First-principles data

Crystal & System & Method & Remark & Result \\
\hline
H-passivated diamond(111) with a single H on each top-layer C & band of the torsion of CH3 bonded to N (the higher in wavenumber of 2 such; 3 modes per cell) at the reacting site after the step C-H* + Hf(NMe2)4 → C-Hf(NMe2)3* + HNMe2, cell covering 0.9 square nanometres & r2SCAN+rVV10 & not checked against measurements; the product may have lower forms & integrated IR absorption intensity per cell, polarised along the surface normal 6.6 km/mol \\
Cl-covered Ir(100) at a coverage of 6.8 Cl atoms/nm², starting from the clean surface & reaction Cl(g) → Cl(surface), simulation cell with a 1.18 nm² cross-section parallel to the surface & RPBE//r2SCAN+rVV10 & r2SCAN+rVV10 missed its lab check & mean energy of reaction for building up this coverage from zero -2.83 eV \\
single Au atom adsorbed at the B step edge (triangular microfacet) of Ti(0001) & - & DFT-PBEsol & - & energy at the lower step edge relative to the terrace -0.221 eV \\
ML WSe$_2$ & one impact of a neutral 5 eV H atom, θ = 0°, impact parameters 0.51 Å to the topmost Se and 1.48 Å to W 1.7 Å below the top, T = 0 K, depth z positive into the slab from the highest host atom, z < 0 above it & r2SCAN molecular dynamics & one trajectory, not a mean & potential energy gained by the system at time 71.1 fs 0.04 eV \\
gas-phase ion-pair formation e⁻ + BCl2(NHtBu) → BCl2⁻ + NHtBu⁺ (rearranged) + e⁻ & - & CCSD(T)//ωB97X-D3(BJ) & not checked against measurements & thermochemical threshold at 0 K 9.18 eV \\
non-crystalline Ga-Zn oxide of metal composition Ga:Zn = 1:5 & O atom (bonded to 4 Zn; 2.82 Å from the defect) at an O vacancy (charge +2; the missing O was bonded to 4 Zn; nearest metals Zn at 1.6 Å, Zn at 1.9 Å, Zn at 2.2 Å, Zn at 2.5 Å and Zn at 3.1 Å) & HSE06 on r2SCAN geometries & such values missed their lab check; a learned potential made the glass; includes a lasting rearrangement of the glass & C_Q(¹⁷O) 3.44 MHz \\
pristine Pt(111) & ordered monolayer of the sulfonic acid C18H38O3S (R-SO3H → RSO3* + ½ H2, R = octadecyl), 1-molecule cell, 3.75 molecules/nm² & rev-vdW-DF2 & this kind of calculation missed its lab check; such changes were mostly too negative & work function shift ΔΦ on coating -0.25 eV \\
a free-standing (110) film of 6 cation layers cut from rutile (P42/mnm) GeO2 & 2×1 cell, bare, doped with 2 N for O and 1 O vacancy per 36 Å² cell, dopants in the second cation layer & LDA on r2SCAN+rVV10 geometries & not checked against measurements & solution energy with NH$_3$ consumed and H$_2$O released 2.362 eV per N; ΔE$_{vac}$(doped) − ΔE$_{vac}$(undoped) with ΔE$_{vac}$ taken as dopant-side face minus far face -1.51 eV \\